When Ce8C4O3 in C2/m is calculated with r2SCAN, the electrons outside the atoms per formula unit is 0.08. When ScHf4Zr4 in I4/mmm is calculated with r2SCAN, the electrons outside the atoms per formula unit is 0.10. When Y5Pd2As in I4/mcm is calculated with r2SCAN, the electrons outside the atoms per formula unit is 0.24. We ran r2SCAN on MgZrTi in P4/nmm and found that its electrons outside the atoms per formula unit is 0.07. We ran r2SCAN on Zr6RuPd in I4/mmm and found that its electrons outside the atoms per formula unit is 0.22. When CaMg14Ga in Amm2 is calculated with r2SCAN, the electrons outside the atoms per formula unit is 0.40. We ran r2SCAN on La5Sc4Ga4 in I4/m and found that its electrons outside the atoms per formula unit is 0.27. We ran r2SCAN on Ti4Pd4Zn in I4/mmm and found that its electrons outside the atoms per formula unit is 0.21. We ran r2SCAN on TiPdCd in P4/nmm and found that its electrons outside the atoms per formula unit is 0.06. When Sr8Al7 in P213 is calculated with r2SCAN, the electrons outside the atoms per formula unit is 0.06. We ran r2SCAN on Sc3Cu4 in I4/mmm and found that its electrons outside the atoms per formula unit is 0.17. When Zr4Ti3 in P63/m is calculated with r2SCAN, the electrons outside the atoms per formula unit is 0.03. When Ba3Sr7Ga4 in C2/m is calculated with r2SCAN, the electrons outside the atoms per formula unit is 0.20. When Hf2ZrRu in P4/mmm is calculated with r2SCAN, the electrons outside the atoms per formula unit is 0.07. We ran r2SCAN on Ti8Si in I4/mmm and found that its electrons outside the atoms per formula unit is 0.07. We ran r2SCAN on Ti3Zn2 in I4/mmm and found that its electrons outside the atoms per formula unit is 0.28. When Ti8Ta2Rh in C2/m is calculated with r2SCAN, the electrons outside the atoms per formula unit is 0.07. When HfTi2 in P-62m is calculated with r2SCAN, the electrons outside the atoms per formula unit is 0.14. When Sc8Cu2Al in C2/m is calculated with r2SCAN, the electrons outside the atoms per formula unit is 0.50. We ran r2SCAN on Ca5Ni in Pnma and found that its electrons outside the atoms per formula unit is 0.35. When Y12Pd6Bi in Im-3 is calculated with r2SCAN, the electrons outside the atoms per formula unit is 0.46. We ran r2SCAN on Zr4CuAl in I422 and found that its electrons outside the atoms per formula unit is 0.14. When Y5Ni2Si in I4/mcm is calculated with r2SCAN, the electrons outside the atoms per formula unit is 0.12. We ran r2SCAN on Sc16O15 in R-3m and found that its electrons outside the atoms per formula unit is 0.02.